Computed values

With r²SCAN with HSE06 band edges, we obtain for a fluorine interstitial in SnYF7 in No. 14 a spectral width of the emission at T = 300 K (e⁻ capture, initial q = 0) of 0.86 eV.